DFT results

With r2SCAN + spin-orbit coupling, we obtain for RbCa(CO3)F in P-62m a spin-splitting energy ΔE (VB) of 0.00 meV and a conduction-band spin splitting of 0.00 meV.